Simulation summary

Mo4S2Se3Te3 [P1]
functional: r2SCAN+D3(BJ)
lattice constant a: 3.351 Å
cell length b: 5.772 Å
cell parameter along the c axis: 13.86 Å

orthorhombic Al$_{3}$W [Pmm2], neutral W-on-Al antisite (site 1 of 3), supercell of 32 atoms
functional: optB86b-vdW
electronic DOS in a window of about ±0.4 eV centered on the Fermi energy: 0.391 states/eV per atom

trigonal Zn$_{2}$LaSrSi$_{2}$ [P$\bar{3}$m1]
functional: PET-OMat-S (machine-learned potential)
E$_{form}$: -0.5 eV atom⁻¹

Lu2Ni2In [P4/mbm], (100) surface, 7.2 Å film
functional: r2SCAN+SOC
remark: doubtful
electronic DOS in a window of about ±0.2 eV centered on the Fermi energy: 0.676 states/eV per atom

TiTaCu2Ge4 [P4mm], neutral Ge vacancy (next to 4 Ge, 2 Ta and 2 Ti), 32-atom cell
functional: LDA
electronic DOS in a window of about ±0.4 eV centered on the Fermi energy: 0.362 states/eV per atom

AuAg2 [P-62m], Pd substituting for Au (site 1 of 2), 1 in 9
functional: r2SCAN
ΔE$_{sub}$: -0.1 eV

hexagonal Ru$_{2}$B$_{3}$ [P6$_{3}$/mmc], F at the B position (6-fold site), 1 in every 24 substituted
functional: HSE06
ΔE$_{sub}$: 3.2 eV

tetragonal Cu$_{4}$Mo [I4/mmm], (110) slab, d$_{slab}$ = 3.6 Å
functional: PBEsol
electronic DOS in a window of about ±0.2 eV centered on the Fermi energy: 0.376 states/eV per atom

W2TiMoSi4 [Pmm2], Cr substituting for W (site 3 of 4), 1 in 8
functional: PBEsol
electronic DOS in a window of about ±0.4 eV centered on the Fermi energy: 0.570 states/eV per atom

tetragonal Cu$_{2}$Au$_{3}$Ge [P4/mmm], (110) slab, d$_{slab}$ = 8.8 Å
functional: r2SCAN+SOC
remark: doubtful
electronic DOS in a window of about ±0.2 eV centered on the Fermi energy: 0.272 states/eV per atom

monoclinic AlCuTi$_{2}$ [P2$_{1}$/m], (001) slab, d$_{slab}$ = 7.5 Å
functional: PBEsol
surface energy: 2.6 J/m2

Fr2Na3Br5 [C2/m], (010) surface, 4.7 Å film
functional: HSE12
valence band maximum below the vacuum level: 6.5 eV

monoclinic SnSi$_{3}$CGe$_{3}$ [Pm]
functional: PBEsol
electronic DOS in a window of about ±0.4 eV centered on the Fermi energy: 0.090 states/eV per atom

trigonal Zr$_{2}$Hf$_{3}$S$_{6}$Se$_{4}$ [P3m1]
functional: DD-RSH-CAM
theoretical largest energy gap near the Fermi level: 1.132 eV
theoretical gap between the highest occupied and lowest unoccupied levels: 1.132 eV

tetragonal SnPtRhSc [I$\bar{4}$m2], Co at the Rh position, 1 in every 8 substituted
functional: r2SCAN+rVV10
electronic DOS in a window of about ±0.4 eV centered on the Fermi energy: 0.428 states/eV per atom
spin polarization around the Fermi energy: 4.70 %
net μ$_{spin}$ per cell: 1.74 μ_B
maximum local spin moment: 1.637 μ_B

schreibersite (NiFe$_{2}$P), (110) slab, d$_{slab}$ = 12.5 Å
functional: PBEsol+DMFT
largest long-lived d-shell local moment in the paramagnetic state: 2.202 μ_B
maximum instantaneous local moment of a d shell: 2.564 μ_B